Calculated properties

## a-In-Ga-O (cation ratio In:Ga = 1:2), O atom (neighbours Ga at 1.95 Å (which has 5 O), In at 2.14 Å (5 O), In at 2.23 Å (6 O)), defect-free, melt-quenched sample 5, broadened by 1 eV, energy scale aligned to the experimental peak of ZnO
r²SCAN with half a core hole results
remark: not checked against measurements; a learned potential made the glass
absolute height of the 1st of 2 peaks in the oxygen K-edge absorption spectrum: 1.01 Mb
O K-edge absorption cross section at the 2nd of 2 peaks: 1.08 Mb

## cubic Cu (Fm-3m), decohesion at a (111) layer of silver atoms substituting for copper, 18.09 Ag atoms/nm² (1 per primitive in-plane cell), charge-neutral supercell, cleaved between atomic layers 2.06 Å apart
PBEsol on rescaled r²SCAN geometries results
remark: not checked against measurements
change in the work of rigid separation from the pure host value, per silver atom: -0.34 eV
σ_max of the rigid traction–separation curve (estimated at the r²SCAN peak position): 16.8 GPa
relative change in peak traction compared with the pure crystal, estimated at the r2SCAN peak opening: -28.9 %

## monoclinic HfO2 (P21/c), pair made of a Li interstitial and Si substituting for Hf, charge -1, atom: O with 1 Si at 1.71 Å and 2 Hf at 2.06 to 2.12 Å, 1.7 Å from the defect
r²SCAN ΔSCF results
remark: such values missed their lab check
oxygen 1s core-electron binding energy minus its value at the same site in the defect-free lattice: 0.38 eV
ΔEB(O 1s) relative to the perfect-crystal O site average: 0.14 eV
initial-state term of ΔEB(O 1s) (defective minus perfect crystal, same site): 0.18 eV
final-state contribution to the O 1s core-level shift relative to the same site in the perfect crystal: 0.20 eV

## the reaction CH3CH(CH3)OH* → CH3C(CH3)OH* + H* on Mo(110) precovered with 1.7 PhEt per nm², 1.75 nm² cell, PhEt: ethylbenzene
RPBE//rev-vdW-DF2 results
remark: the search may have missed a lower arrangement of the layer; the reactant is unbound in this method, so this means little
ETS − EIS, with the adsorbed reactant as initial state: 1.30 eV